DFT results

Within HSE06+D3(BJ), an O dangling bond (back-bonded to two Hf atoms) with added H near the amorphous HfO2/monolayer WSe2 interface (a-HfO2 side of interface 2, d = 1.4 Å) (remark: one site in one model; a lower structure may be missing; not checked against measurements) is found to have a binding energy (positive if bound) relative to interstitial H 5.3 Å into the amorphous HfO2 (Fermi level at the VBM of monolayer WSe2) of 1.21 eV, a binding energy (positive if bound) relative to interstitial H 5.3 Å into the amorphous HfO2 (Fermi level at mid-gap of monolayer WSe2) of 1.21 eV and a binding energy (positive if bound) relative to interstitial H 5.3 Å into the amorphous HfO2 (Fermi level at the CBM of monolayer WSe2) of 0.78 eV.